Computed values

r2SCAN+D3(BJ)-ATM gives Zn2Pt3W (space group P4/mmm, No. 123) a formation energy of -0.48 eV per atom.
LDA gives ordered Al0.5Ga1.5NP (space group P3m1, No. 156) a formation energy of -0.48 eV per atom.
PBEsol gives PtK2S2 (space group Cmc21, No. 36) a formation energy of -0.96 eV per atom.
BEEF-vdW gives VTi3Hf2N6 (space group P-3m1, No. 164) a formation energy of -1.51 eV per atom.
AM05 gives InGa2Sb3 (space group C222) (remark: doubtful: it includes the strain energy of another functional's geometry) a formation energy of -0.11 eV per atom.
PBEsol predicts that ZnCu2Ni (space group P4/mmm, No. 123) has a formation energy of -0.13 eV per atom.
MACE-MPA-0 (machine-learned potential) gives PdNaCsO2 (space group C2/m, No. 12) a formation energy of -1.07 eV per atom.
r²SCAN predicts that PdTeO4 (space group C2/c) has a formation energy of -0.65 eV per atom.
HSE06 gives Al4BAs3Bi2 (space group R3m, No. 160) (remark: doubtful: it includes the strain energy of another functional's geometry) a formation energy of -0.01 eV per atom.
TPSS gives BiIn2RbI6 (space group R3, No. 146) (remark: doubtful: it includes the strain energy of another functional's geometry) a formation energy of -0.75 eV per atom.
HSE06 predicts that Sn2VTa (space group I4mm, No. 107) has a formation energy of 0.00 eV per atom.
MACE-MPA-0 (machine-learned potential) gives Cu2GeSSe2 (space group Cmc21, No. 36) a formation energy of -0.26 eV per atom.
rVV10 predicts that Al3P2As (space group Imm2) (remark: doubtful: it includes the strain energy of another functional's geometry) has a formation energy of -0.61 eV per atom.
PBEsol gives ordered Mg0.25Zn0.75Te0.25S0.5Se0.25 (space group Amm2, No. 38) a formation energy of -0.74 eV per atom.
PBEsol predicts that Sr2GeO4 (space group Fddd) has a formation energy of -2.58 eV per atom.
LDA predicts that AlCuLa2 (space group Pmm2, No. 25) (remark: doubtful: it includes the strain energy of another functional's geometry) has a formation energy of -0.20 eV per atom.
PBEsol predicts that ScAsS2 (space group P1, No. 1) has a formation energy of -1.22 eV per atom.
HSE06 predicts that GaYF6 (space group Fm-3m, No. 225) has a formation energy of -3.58 eV per atom.
PET-OMAD-S (machine-learned potential) predicts that Al3IrRh2 (space group P4/mmm, No. 123) has a formation energy of -1.04 eV per atom.
r2SCAN+D4 predicts that Ga2CuLiSe4 (space group I-4, No. 82) (remark: doubtful: it includes the strain energy of another functional's geometry) has a formation energy of -0.80 eV per atom.
HSE06 gives Al2Ni3PdZr2 (space group P3m1, No. 156) a formation energy of -0.73 eV per atom.
r2SCAN+rVV10 gives In2GaBAs4 (space group Pmm2) a formation energy of -0.13 eV per atom.
PET-OMat-S (machine-learned potential) predicts that PtRhRuNb (space group Pmmm, No. 47) has a formation energy of -0.48 eV per atom.
r2SCAN+D3(BJ)-ATM predicts that ordered Mg0.25Zn0.75Se (space group Pm, No. 6) has a formation energy of -0.98 eV per atom.
HSE06+D3(BJ) gives As4SeS3Cl4 (space group Cm) a formation energy of -0.43 eV per atom.
RPA@r2SCAN predicts that AlOsMoLi (space group F-43m, No. 216) has a formation energy of -0.27 eV per atom.
vdW-DF-cx predicts that GaZnMn2Ge2 (space group Cmcm, No. 63) (remark: doubtful: it includes the strain energy of another functional's geometry) has a formation energy of -0.07 eV per atom.
LDA predicts that ZnMgHgS2Se (space group Pm, No. 6) has a formation energy of -0.79 eV per atom.
r²SCAN gives AlLiS2 (space group R-3m, No. 166) a formation energy of -1.43 eV per atom.
HSE06 gives SrRhP (space group P-6m2) a formation energy of -1.01 eV per atom.
r²SCAN gives SnMgF6 (space group P312, No. 149) a formation energy of -3.15 eV per atom.
HSE06 predicts that Zn3SeTe2 (space group Imm2, No. 44) (remark: doubtful: it includes the strain energy of another functional's geometry) has a formation energy of -0.68 eV per atom.